Computed values

CdHgSTe in R3m, at 1 GPa
functional: DFT (PBEsol)
a-axis length: 4.337 Å
c: 21.33 Å
D_calc: 6.776 g/cm3
average nearest-neighbour interatomic distance: 2.582 Å
minimum first-shell distance around Hg: 2.602 Å
longest Hg–X distance (X = first-shell neighbor): 2.790 Å

ordered ScTaAl1.5Ga0.5Si2 in #5, biaxially strained by -2% in the (001) plane
functional: DFT (PBE)
a-axis length: 8.925 Å
lattice constant b: 8.448 Å
c: 5.139 Å
D_calc: 6.127 g/cm3
average nearest-neighbour interatomic distance: 2.645 Å
minimum first-shell distance around Ga: 2.659 Å

Fe2AsBr in #187
functional: DFT (PBEsol)
a-axis length: 3.604 Å
c: 5.835 Å
D_calc: 6.744 g/cm3
average nearest-neighbour interatomic distance: 2.403 Å

RhAuPb4 in I422, +0.8% uniaxial strain along [110]
functional: DFT (PBEsol)
a-axis length: 6.980 Å
c: 5.765 Å
D_calc: 13.35 g/cm3
average nearest-neighbour interatomic distance: 2.955 Å
minimum first-shell distance around Au: 2.883 Å
longest Au–X distance (X = first-shell neighbor): 3.000 Å

wurtzite AlSb in P63mc, +2.4% biaxial strain in the (0001) plane
functional: DFT (PBEsol)
a-axis length: 4.454 Å
c: 7.078 Å
D_calc: 4.062 g/cm3
average nearest-neighbour interatomic distance: 2.686 Å
minimum first-shell distance around Sb: 2.686 Å
longest Sb–X distance (X = first-shell neighbor): 2.710 Å
experiment: unstrained AlSb (F-43m): density = 4.26 g/cm³ (300 K)

ZrTiNbN3 in I4mm, -0.5% biaxial strain in the (001) plane
functional: DFT (PBE)
a-axis length: 3.121 Å
c: 13.37 Å
D_calc: 6.989 g/cm3
average nearest-neighbour interatomic distance: 2.150 Å
minimum first-shell distance around Nb: 2.139 Å
longest Nb–X distance (X = first-shell neighbor): 2.363 Å

AuLi2KO2 in #107, under uniaxial strain of +0.5% in the [110] direction
functional: DFT (PBE)
a-axis length: 3.937 Å
c: 11.59 Å
D_calc: 5.211 g/cm3
average nearest-neighbour interatomic distance: 2.124 Å
minimum first-shell distance around O: 2.017 Å
longest O–X distance (X = first-shell neighbor): 2.305 Å

12R-CrNaCs2F6
functional: PBE+U
a-axis length: 6.359 Å
c: 30.98 Å
experiment: a = 6.231, c = 30.24 Å (12L elpasolite, CrNaCs2F6 type)